According to HSE06, a Si vacancy near the interface of HfO2/SiO2 on Si0.75Ge0.25(001) strained to Si (7.3 Å into the Si0.75Ge0.25 from interface 1, the upper (001) face of Si0.75Ge0.25 against SiO2, at a site bonded to 2 Ge + 2 Si) (remark: one site in one model; a metastable level; not converged with the cell's size; this method missed its lab check) has a vertical trap level above E_V of Si0.75Ge0.25, charge state 0 → -1 of 0.69 eV, an ionic relaxation energy in charge state -1 after a vertical transition from charge state 0 of 0.33 eV, a vertical trap level above E_V of Si0.75Ge0.25, charge state -1 → 0 of 0.16 eV, an ionic relaxation energy in charge state 0 after a vertical transition from charge state -1 of 0.19 eV and a ΔQ between the relaxed geometries of charge states 0 and -1 of 3.9 amu^½ Å.

According to B2GP-PLYP-D3(BJ)//ωB97X-D3(BJ), dissociative electron capture by gaseous CHF2CF2CH2F to give CHF2CF2CHF + H⁻ (parent molecule: 1,1,2,2,3-pentafluoropropane) (remark: not checked against measurements) has a 0 K thermochemical limit for the reaction of 3.71 eV.

At the detailed balance with unit sticking on r2SCAN+rVV10//rev-vdW-DF2 level, WBr4/t-WSi2(112) (Si-terminated) (remark: the same calculation in rev-vdW-DF2 missed its lab check on binding energies; the surface itself rearranges) shows a log₁₀ of the desorption rate coefficient in s⁻¹ at 200 °C of -13.7, a log₁₀ of the desorption rate coefficient in s⁻¹ at 300 °C of -8.2 and a log₁₀ of the desorption rate coefficient in s⁻¹ at 400 °C of -4.3.

At the r2SCAN + spin-orbit coupling + Boltzmann transport with a constant relaxation time level, germanium triphosphide (No. 166) (r2SCAN-optimized geometry) (remark: the same calculation in r2SCAN missed its lab check on Hall coefficients for a constant mean free path) shows a 295 K ordinary Hall coeff. (low field, B along a, − for electrons, + for holes) of -5.39 ×10⁻¹⁰ m³/C, an initial slope dρ_H/dB of the ordinary Hall resistivity at 295 K for B ∥ c (negative if electron-like) of -4.60 ×10⁻¹⁰ m³/C and a 295 K ordinary Hall coeff. (low field, avg. over directions, − for electrons, + for holes) of -5.13 ×10⁻¹⁰ m³/C.